{"compound": "Pb2S7Zn5", "space_group": "R3m, No. 160", "method": "r2SCAN+rVV10", "mean electron mass [electron masses]": 1.04}